r²SCAN run on NaMg2RuH7 in P63/mmc finished: density of states effective mass for electrons = 1.8 mₑ, effective conduction band density of states (300 K) = 6.1e+19 cm⁻³, gap to the next-higher conduction band = 0.31 eV, effective hole mass = 18 mₑ, DOS effective mass m*_DOS (holes) = 28 mₑ, valence band effective density of states N_v at 300 K = 3.7e+21 cm⁻³
r²SCAN run on V2TiO7 in Pa-3, cubic finished: density of states effective mass for electrons = 1.8 mₑ, effective conduction band density of states (300 K) = 6.1e+19 cm⁻³, gap to the next-higher conduction band = 0.00 eV, effective hole mass = 5.2 mₑ, DOS effective mass m*_DOS (holes) = 12 mₑ, valence band effective density of states N_v at 300 K = 1e+21 cm⁻³
r2SCAN+rVV10 run on CdK2SeS in P21/m, monoclinic finished: density of states effective mass for electrons = 0.29 mₑ, effective conduction band density of states (300 K) = 4e+18 cm⁻³, gap to the next-higher conduction band = 0.69 eV, effective hole mass = 2.2 mₑ, DOS effective mass m*_DOS (holes) = 3.8 mₑ, valence band effective density of states N_v at 300 K = 1.8e+20 cm⁻³
r2SCAN+rVV10 run on KNaGe2Cl6 in C2/c finished: density of states effective mass for electrons = 2.6 mₑ, effective conduction band density of states (300 K) = 1.1e+20 cm⁻³, gap to the next-higher conduction band = 0.00 eV, effective hole mass = 2.3 mₑ, DOS effective mass m*_DOS (holes) = 4.8 mₑ, valence band effective density of states N_v at 300 K = 2.7e+20 cm⁻³
r2SCAN+U run on Ti2VO5 in C2/c finished: density of states effective mass for electrons = 2.1 mₑ, effective conduction band density of states (300 K) = 7.8e+19 cm⁻³, separation between the lowest conduction band and the next one of the same spin = 0.04 eV, effective hole mass = 14 mₑ, DOS effective mass m*_DOS (holes) = 12 mₑ, valence band effective density of states N_v at 300 K = 1e+21 cm⁻³
r²SCAN run on La2Pt2O5 in P42/m finished: density of states effective mass for electrons = 1.3 mₑ, effective conduction band density of states (300 K) = 3.6e+19 cm⁻³, gap to the next-higher conduction band = 0.67 eV, effective hole mass = 5.0 mₑ, DOS effective mass m*_DOS (holes) = 7.7 mₑ, valence band effective density of states N_v at 300 K = 5.4e+20 cm⁻³
r2SCAN+U run on triple perovskite Ta2NiSr3O9 finished: density of states effective mass for electrons = 0.99 mₑ, effective conduction band density of states (300 K) = 2.5e+19 cm⁻³, separation between the lowest conduction band and the next one of the same spin = 0.13 eV, effective hole mass = 1.2 mₑ, DOS effective mass m*_DOS (holes) = 4.1 mₑ, valence band effective density of states N_v at 300 K = 2.1e+20 cm⁻³
r2SCAN+rVV10 run on K6Si2OS6 in P21/c finished: density of states effective mass for electrons = 0.40 mₑ, effective conduction band density of states (300 K) = 6.5e+18 cm⁻³, gap to the next-higher conduction band = 0.73 eV, effective hole mass = 8.5 mₑ, DOS effective mass m*_DOS (holes) = 9.8 mₑ, valence band effective density of states N_v at 300 K = 7.7e+20 cm⁻³
r2SCAN+rVV10 run on AgYCaSe3 in P21/m, monoclinic finished: density of states effective mass for electrons = 0.54 mₑ, effective conduction band density of states (300 K) = 9.9e+18 cm⁻³, gap to the next-higher conduction band = 0.38 eV, effective hole mass = 0.76 mₑ, DOS effective mass m*_DOS (holes) = 1.6 mₑ, valence band effective density of states N_v at 300 K = 5e+19 cm⁻³
r2SCAN+U run on NiCr2Ti3(PO4)6 in P1 finished: density of states effective mass for electrons = 9.6 mₑ, effective conduction band density of states (300 K) = 7.4e+20 cm⁻³, separation between the lowest conduction band and the next one of the same spin = 0.06 eV, absolute energy difference between the majority- and minority-spin conduction band edges = 0.02 eV, effective hole mass = 13 mₑ, DOS effective mass m*_DOS (holes) = 7.9 mₑ
r²SCAN run on rhombohedral LaAlO3 in R-3c finished: density of states effective mass for electrons = 1.2 mₑ, effective conduction band density of states (300 K) = 3.3e+19 cm⁻³, gap to the next-higher conduction band = 0.00 eV, effective hole mass = 1.8 mₑ, DOS effective mass m*_DOS (holes) = 5.7 mₑ, valence band effective density of states N_v at 300 K = 3.4e+20 cm⁻³
r2SCAN+rVV10 run on CuTlCsCl6 in C2, monoclinic finished: density of states effective mass for electrons = 6.7 mₑ, effective conduction band density of states (300 K) = 4.3e+20 cm⁻³, separation between the lowest conduction band and the next one of the same spin = 1.01 eV, absolute energy difference between the majority- and minority-spin conduction band edges = 0.94 eV, effective hole mass = 4.9 mₑ, DOS effective mass m*_DOS (holes) = 4.0 mₑ